[r²SCAN] SrCu4TiO(PO4)4 (space group P4212): shear modulus = 40.1 GPa, Young's modulus = 104 GPa, Poisson ratio = 0.29, density = 4.10 g/cm³, hydrostatic bulk modulus = 83.4 GPa, universal anisotropy index = 1.1
[r²SCAN] Na3Rh3PuS8 (space group R-3m): electron mass (in the ab plane) = 0.83 m_e, electron mass (along c) = 2.5 m_e